{"formula": "monoclinic lanthanum oxyorthosilicate", "case": "substitutional Y on the La site (YLa) (8-fold site), on 1 of 8 sublattice sites", "xc": "PBEsol", "substitutional energy [eV]": 0.1}
{"formula": "1T-HfTe2", "sg": "P-3m1", "case": "Pt substituting for Hf, 1 in 9", "xc": "HSE06", "remark": "doubtful: it includes the strain energy of another functional's geometry", "substitutional energy [eV]": 2.3}
{"formula": "CdHgSe2", "sg": "P1", "case": "Au substituting for Hg (site 1 of 2), 1 in 8", "xc": "HSE06", "substitutional energy [eV]": 1.7}
{"formula": "Pt2Cu", "sg": "P3m1", "case": "Ag substituting for Pt (site 1 of 4), 1 in 24", "xc": "HSE06", "substitutional energy [eV]": 0.6}
{"formula": "lithium platinate", "sg": "C2/m", "case": "substitutional Pb on the Li site (PbLi) (site 1 of 3), on 1 of 12 sublattice sites", "xc": "r²SCAN+SOC", "remark": "doubtful: it includes the strain energy of another functional's geometry", "substitutional energy [eV]": 5.2}
{"formula": "RbH2SeI", "sg": "#51", "case": "substitutional K impurity at the Rb site, sublattice concentration 1/8", "xc": "HSE06", "substitutional energy [eV]": 0.1}
{"formula": "Ag₂Na₄PSb", "sg": "Amm2", "case": "substitutional Si on the Sb site (SiSb), on 1 of 4 sublattice sites", "xc": "r²SCAN+D3(BJ)-ATM", "substitutional energy [eV]": 2.2}
{"formula": "ordered Hg₀.₅Zn₀.₅Se", "sg": "I4̄2d", "case": "substitutional Cu on the Hg site (CuHg), on 1 of 10 sublattice sites", "xc": "r2SCAN", "substitutional energy [eV]": 0.6}
{"formula": "Ga₄In₂P₃As₃", "sg": "P1", "case": "substitutional Mg on the In site (MgIn) (next to 2 As and 2 P), on 1 of 4 sublattice sites", "xc": "r²SCAN+SOC", "remark": "doubtful: it includes the strain energy of another functional's geometry", "substitutional energy [eV]": -0.1}
{"formula": "Al₅Pt₁₁", "sg": "P2/m", "case": "substitutional Zn on the Pt site (ZnPt) (site 1 of 7), on 1 of 22 sublattice sites", "xc": "PBEsol", "substitutional energy [eV]": -0.5}
{"formula": "MgP₂", "sg": "Cmce", "case": "substitutional Sn on the P site (SnP) (4-fold site), on 1 of 24 sublattice sites", "xc": "r²SCAN+SOC", "remark": "doubtful: it includes the strain energy of another functional's geometry", "substitutional energy [eV]": 1.9}
{"formula": "rhombohedral barium bismuthate", "case": "substitutional Ga on the Bi site (GaBi) (site 1 of 2), on 1 of 6 sublattice sites", "xc": "r2SCAN", "substitutional energy [eV]": -1.4}
{"formula": "rhombohedral aluminum carbide", "sg": "R3̄m", "case": "substitutional Se on the C site (SeC) (5-fold site), on 1 of 27 sublattice sites", "xc": "r²SCAN+D3(BJ)+SOC", "remark": "doubtful: it includes the strain energy of another functional's geometry", "substitutional energy [eV]": 3.3}
{"formula": "Al₄PAsSb₂", "sg": "Amm2", "case": "substitutional Se on the P site (SeP), on 1 of 4 sublattice sites", "xc": "r2SCAN", "remark": "doubtful", "substitutional energy [eV]": 0.5}
{"formula": "chalcopyrite copper indium sulfide", "case": "substitutional Hf on the In site (HfIn), on 1 of 8 sublattice sites", "xc": "PBEsol", "substitutional energy [eV]": -0.9}
{"formula": "NbHf₂C₃", "sg": "P3̄m1", "case": "substitutional Ta on the Hf site (TaHf), on 1 of 8 sublattice sites", "xc": "r2SCAN", "substitutional energy [eV]": 0.7}
{"formula": "cubic trivanadium silicide", "case": "substitutional Ni on the vanadium site (Ni(V)), on 1 of 24 sublattice sites", "xc": "r²SCAN+rVV10", "substitutional energy [eV]": -0.3}
{"formula": "AlGa₆Sb₇", "sg": "P1", "case": "substitutional Si on the Ga site (SiGa) (site 5 of 6), on 1 of 12 sublattice sites", "xc": "r2SCAN", "remark": "doubtful: it includes the strain energy of another functional's geometry", "substitutional energy [eV]": 1.4}
{"formula": "In3Al4As4Sb3", "sg": "Cm", "case": "Ge substituting for Al (site 4 of 4), 1 in 12", "xc": "r2SCAN", "remark": "doubtful", "substitutional energy [eV]": 1.3}
{"formula": "2H-tantalum disulfide", "sg": "P6₃/mmc", "case": "substitutional Ge on the S site (GeS), on 1 of 16 sublattice sites", "xc": "rVV10", "substitutional energy [eV]": 2.8}
{"formula": "ordered Hg₀.₅Zn₀.₅Te", "sg": "Pmn2₁", "case": "substitutional Sb on the Te site (SbTe) (next to 3 Hg and 1 Zn), on 1 of 16 sublattice sites", "xc": "PBEsol", "substitutional energy [eV]": 0.9}
{"formula": "CdGa4P4S", "sg": "Cm", "case": "Ge substituting for Ga (site 2 of 4), 1 in 12", "xc": "WC", "remark": "doubtful: it includes the strain energy of another functional's geometry", "substitutional energy [eV]": 1.4}
{"formula": "Pd₂Sc₃", "sg": "R3̄", "case": "substitutional Hf on the Sc site (HfSc) (10-fold site), on 1 of 18 sublattice sites", "xc": "r2SCAN", "substitutional energy [eV]": 0.6}
{"formula": "Al₃GaAs₂Sb₂", "sg": "P4̄m2", "case": "substitutional Sn on the Ga site (SnGa), on 1 of 4 sublattice sites", "xc": "HSE06", "substitutional energy [eV]": 1.6}
{"formula": "Zn7S6Te", "sg": "P1", "case": "P substituting for S (site 5 of 6), 1 in 12", "xc": "WC", "remark": "doubtful: it includes the strain energy of another functional's geometry", "substitutional energy [eV]": 2.1}
{"formula": "InPdMg₅", "sg": "P4/mmm", "case": "substitutional Hg on the In site (HgIn), on 1 of 4 sublattice sites", "xc": "PET-OMat-S (machine-learned potential)", "substitutional energy [eV]": -0.2}
{"formula": "Ba2Ag2AsSb", "sg": "P-6m2", "case": "Si substituting for As, 1 in 4", "xc": "rMS-RPBEl", "substitutional energy [eV]": 1.6}
{"formula": "Al₅Co₂", "sg": "P6₃/mmc", "case": "substitutional Ga on the Co site (GaCo) (12-fold site), on 1 of 8 sublattice sites", "xc": "r2SCAN", "substitutional energy [eV]": 2.4}
{"formula": "Sn₃GeSSe₇", "sg": "P3m1", "case": "substitutional Te on the Se site (TeSe) (site 7 of 7), on 1 of 28 sublattice sites", "xc": "rVV10", "substitutional energy [eV]": 0.5}
{"formula": "distrontium cuprate", "sg": "Immm", "case": "substitutional Ba on the Sr site (BaSr), on 1 of 10 sublattice sites", "xc": "MACE-MPA-0 (machine-learned potential)", "substitutional energy [eV]": 0.6}
{"formula": "β-indium monoselenide", "case": "substitutional vanadium on the Se site, on 1 of 16 sublattice sites", "xc": "r²SCAN+rVV10", "substitutional energy [eV]": 3.8}
{"formula": "arsenic pentasulfide", "sg": "C2/c", "case": "substitutional Se on the S site (SeS) (site 2 of 3), on 1 of 20 sublattice sites", "xc": "r²SCAN+D3(BJ)", "substitutional energy [eV]": 0.1}